DFT results

With rev-vdW-DF2//r2SCAN+rVV10, we obtain for the reaction Mo(CO)6 → Mo(CO)5* + CO on low-cristobalite SiO2(101) carrying 4.9 surface-bound OCH3 species per nm² (1.63 nm² cell) (remark: not checked against measurements) a reaction energy before product desorption, relative to the separated reactants of 0.82 eV, a reaction energy between isolated reactants and isolated products of 0.87 eV and a product desorption energy of 0.05 eV. With transition-state theory on rev-vdW-DF2//r2SCAN+rVV10, we obtain for the reaction Ru(C6H6)(chd·H)* + H2 → RuH(C6H6)(chd·H)* + H* (with that H on an atom that held the fragment) on amorphous TiO2 carrying chemisorbed O-Ru(C6H6)(chd·H)* (from Ru(C6H6)(chd) + O-H*, H added to chd), 4.1 OH per nm² (1.46 nm² cell, gas at 10 Pa) (remark: not checked against measurements; a by-product's leaving isn't counted; a lower path may exist; a product has no bond to the surface, and might desorb; one patch of a glass that a learned potential made; other bonds change too; the product can fall back, so it assumes a further step that takes 1 s; with estimated vibrations) a log10 of net reaction events per site per second at 150 °C, disregarding competing reactions of -9.6, a log10 of net reaction events per site per second at 250 °C, disregarding competing reactions of -9.5, a log10 of net reaction events per site per second at 350 °C, disregarding competing reactions of -9.4 and a log10 of net reaction events per site per second at 450 °C, disregarding competing reactions of -9.4. Calculations on H2 adsorbed on a full inhibitor layer of methanesulfonic acid (bound by MeSO3H → CH3SO3* + ½ H2; 5.6 per nm²) on bare TiN(100) (1.78 nm² cell) with r2SCAN+rVV10 yield a change in surface dipole moment per simulation cell upon adsorption (positive when its positive end faces outward) of 0.01 e Å, a change in work function upon adsorption of -0.01 eV, a zero-point energy correction to the adsorption energy of 0.05 eV and a harmonic adsorption entropy at 250 °C and 1 bar of -68 J/(mol K). With transition-state theory on r2SCAN+rVV10, we obtain for 3-hexyne adsorbed on disordered RuO2 layer on Ru(0001), with 3.8 OH per nm² (a model of ruthenium's native oxide) (1.57 nm² cell) (remark: not checked against measurements; one patch of a glass that a learned potential made) an Arrhenius parameter E_a of molecular desorption at 250 °C of 1.31 eV, a log10 of the pre-exponential factor for molecular desorption in s⁻¹ at 250 °C of 19.0, a decadic logarithm of the molecular desorption rate constant in s⁻¹ at 150 °C of 3.3, a decadic logarithm of the molecular desorption rate constant in s⁻¹ at 250 °C of 6.4, a decadic logarithm of the molecular desorption rate constant in s⁻¹ at 350 °C of 8.4 and a decadic logarithm of the molecular desorption rate constant in s⁻¹ at 450 °C of 9.8. Calculations on the reaction Ru(C5H5)* + H2 → RuH* + CpH on AlN(0001), with NH2 on three in four of the top Al atoms and NH3 on the rest, carrying the product of N-H* + RuCp2 → N-Ru(C5H5)* + CpH (1.00 nm² cell, gas at 10 Pa) with transition-state theory on r2SCAN+rVV10 (remark: not checked against measurements; a structure isn't fully relaxed; an approximate top, which may be no true saddle; the polar slab has an unscreened field; the reference surface relaxed to a lower form; the saddle covers only part of the step) yield an E_a(from adsorbed state, 250 °C) in the Arrhenius rate law of 1.65 eV, a log10 of the forward prefactor in s⁻¹ at 250 °C, with the adsorbed state as the initial state of 10.7, a log10 of the first-order rate constant for reaction of the adsorbed species, in s⁻¹, at 250 °C of -5.2, a log10 of the reverse rate constant in s⁻¹ at 250 °C of 8.5 and a lg(r_f / s⁻¹) per site, reverse reaction excluded, T = 250 °C of -12.8. With r2SCAN+rVV10, we obtain for (cyclopentadienyl)tris(dimethylamido)hafnium adsorbed on OH-covered m-HfO2(-111) (terminal hydroxyls: 2.3 nm⁻², bridging hydroxyls: 2.3 nm⁻²) (1.31 nm² cell) a d_min(N_molecule–Hf_surface) of 2.44 Å, a d_min(N_molecule–H_surface) of 2.27 Å, a relative lengthening of the molecule's most elongated Hf-N bond upon adsorption of 9 % and a Bader net charge of the adsorbate of 0.10 e. With transition-state theory on r2SCAN+rVV10, we obtain for HfCl4 adsorbed on a full inhibitor layer of butylphosphonic acid (bound by BuPO3H2 → PC4H10O3* + ½ H2; 5.2 per nm²), less one molecule per cell, on bare cubic TaN(100), distorted (1.54 nm² cell, gas at 10 Pa) (remark: not checked against measurements; the adsorbed precursor has a lower state, perhaps behind a barrier; the ideal slab's distortion is peculiar to this cell; the reference layer relaxed to a lower form; with estimated vibrations) a log10 θ_eq of the intact molecule at 250 °C, neglecting reactions of -8.5. Calculations on HfCl4 adsorbed on a full inhibitor layer of phenol (bound by phenol → C6H5O* + H*; 1.7 per nm²) on amorphous Si3N4 with 4.3 NH2 and 4.3 NH per nm² (1.16 nm² cell) with ωB97M-V//r2SCAN+rVV10 (remark: not checked against measurements; one patch of a glass that a learned potential made; the slab has a lower form) yield a molecular E_ads, negative for exothermic adsorption of -2.10 eV. With transition-state theory on HSE06-D3(BJ)//r2SCAN+rVV10, we obtain for the reaction O-H* + MoCl5 → O-MoCl4* + HCl at a full inhibitor layer of bis(dimethylamino)dimethylsilane (bound by SiMe2(NMe2)2 + H* → SiC4H12N* + C2H7N; 2.0 per nm²), less one molecule per cell, on amorphous MoO3 with an OH density of 4.1 nm⁻², as a model of native Mo oxide (1.46 nm² cell, gas at 10 Pa) (remark: not checked against measurements; from a constrained structure, not a true saddle; one patch of a glass that a learned potential made; the reference layer relaxed to a lower form; the top may be a constrained point on the way into the layer; with estimated vibrations) an E_a(from adsorbed state, 400 °C) in the Arrhenius rate law of 0.51 eV, a log10 of the first-order rate constant for reaction of the adsorbed species, in s⁻¹, at 400 °C of 9.4, a log10 of the reverse rate constant in s⁻¹ at 400 °C of 8.6 and a base-10 logarithm of the reactive sticking coefficient, 400 °C of 0.0. Calculations on the reaction Hf(NMe2)4 → C8H23HfN4* + H* (by C-H scission; Hf(NMe2)4 = tetrakis(dimethylamido)hafnium) at a full inhibitor layer of butyltrihydroxysilane (bound by Si(nBu)(OH)3 → SiC4H11O3* + ½ H2; 5.1 per nm²) on bare Ru(0001) slab (1.57 nm² cell, gas at 10 Pa) with transition-state theory on optB88-vdW//r2SCAN+rVV10 (remark: not checked against measurements; from a constrained structure, not a true saddle; with estimated vibrations) yield a log10 of the first-order rate constant for reaction of the adsorbed species, in s⁻¹, at 250 °C of -59.1. With optB88-vdW//r2SCAN+rVV10, we obtain for the reaction Hf(NMe2)4 → Hf(NMe2)3* + NMe2* (Hf(NMe2)4 = tetrakis(dimethylamido)hafnium) at a full inhibitor layer of butanal (bound by butanal → C4H7O* + ½ H2; 5.4 per nm²), less one molecule per cell, on bare Pt(111) slab (1.67 nm² cell) (remark: not checked against measurements; from a constrained structure, not a true saddle; the reference layer relaxed to a lower form) an apparent barrier (transition state vs. separated reactants) of 1.84 eV, an activation barrier from the adsorbed state of 2.77 eV and a transition-state energy difference between the inhibited and uninhibited surfaces (inhibited − uninhibited, each at its best site) of 4.50 eV. Calculations on the reaction [C2H6N]* + MoO2Br2 → Br* + [C2H6N]MoO2Br* at a full inhibitor layer of bis(dimethylamino)dimethylsilane (bound by SiMe2(NMe2)2 → SiC4H12N* + C2H6N*; 1.3 per nm²) on bare W(110) (1.48 nm² cell) with r2SCAN+rVV10 (remark: not checked against measurements) yield an apparent barrier (transition state vs. separated reactants) of -3.67 eV, a reaction energy before product desorption, relative to the separated reactants of -4.44 eV and a reaction energy between isolated reactants and isolated products of -0.61 eV.